First-principles data

## tetragonal VCs<sub>2</sub>Cl<sub>5</sub>F (I4mm, no. 107)
r2SCAN+U+rVV10 results
electron effective mass for density of states calculations: 9.5 m_0
effective DOS N<sub>c</sub> (T = 300 K): 7.3e+20 cm^-3
energy separation to the next conduction band of the same spin: 0.00 eV
hole effective mass m<sub>p</sub>*: 13 m_0
DOS effective mass m*<sub>DOS</sub> (holes): 7.6 m_0
effective DOS N<sub>v</sub> (T = 300 K): 5.2e+20 cm^-3